Simulation summary

compound & symmetry & functional & DOS near E$_{F}$ (about ±0.4 eV) [states/eV per atom] & spin polarisation in the vicinity of the Fermi level [%] & maximum local spin moment [μ_B] \\
\hline
Cu5ZnO8 & I-4m2 & r2SCAN & 0.368 & 50.86 & 0.874 \\